Calculated properties

(1 0 0)-oriented tetragonal Ta₂Mo₂CN surface [I4̄m2], 4.3 Å film by DFT (PBEsol) -> surface energy per unit area 2.3 J/m^2
(1 0 0)-oriented orthorhombic PdAuSn₈ surface [C222], 13.2 Å film by DFT (PBEsol) (remark: doubtful: it includes the strain energy of another functional's geometry) -> surface energy per unit area 0.8 J/m^2
(112̄0)-oriented rhombohedral ordered Sc₀.₅Al₀.₅N surface [R3̄m], 9.1 Å film by DFT (PBEsol) -> average nearest-neighbour interatomic distance 1.992 Å, distance between the top and bottom atomic planes of the slab 7.665 Å, shortest interatomic distance d_min 1.916 Å
Na2CoGaO4 [C2/m] by HSEsol -> calculated widest DOS gap near the Fermi level E_F 4.128 eV, calculated E_gap (HOMO-LUMO) 4.128 eV
RbBH₄ (rubidium borohydride), (001) film, about 10 Å thick (on the ordered crystal's own axes), with F for the outermost H by DFT (PBE) -> conduction band minimum below the vacuum level 1.1 eV
rhombohedral InBP₂ [R3m] by DFT (PBEsol) -> enthalpy of formation 0.1 eV per atom
rammelsbergite (NiAs2) [Pnnm], (100) surface, 11.7 Å film by DFT-LDA -> surface energy per unit area 1.6 J/m^2
monoclinic ordered W₀.₅Mo₀.₅S₂ [Cm], sheet, 2 layers by DFT-LDA (remark: doubtful) -> conduction band minimum below the vacuum level 4.2 eV
cubic ordered GaSb₀.₇₅P₀.₂₅ [P4̄3m] by WC -> density of states N(E) averaged over approximately E_F ± 0.4 eV 0.063 states/eV per atom
(1 1 0)-oriented tetragonal Rb₄HCl₃ surface [P4/mmm], 12.9 Å film by PBE+D3(BJ) -> ionisation energy 4.0 eV
V2RuIrO8 [P2/m] by DFT-LDA -> crystal density 7.400 g cm⁻³, average nearest-neighbour interatomic distance 1.888 Å, a 4.531 Å, unit-cell edge length b 2.859 Å, lattice parameter c 9.061 Å, angle between the a and c axes of the conventional cell 90.40 deg
Al₄C₂Si, (11-20) film, about 7 Å thick (on the ordered crystal's own axes), with Sn for the outermost Si by r2SCAN meta-GGA -> ionisation energy 4.3 eV